B3LYP-D4/C-PCM predicts that aqueous SiH2(OH)-BH3⁻ (reactant state, dash marks the bond to be attacked) (remark: continuum solvation is poor at so high a charge) has a Si–B distance to the leaving group of 1.992 angstrom. B3LYP-D4/C-PCM gives the first transition state in the aqueous cleavage of the Si-B bond of Si(OH)3-BH3⁻ (a cluster model of boron-doped silicon) by HF (3 further explicit waters, etchant at 1 mol/L, direct path with no adduct; at this point: H transfer) a Si–B distance to the leaving group of 2.000 angstrom and an absolute value of the imaginary frequency of 481 cm⁻¹.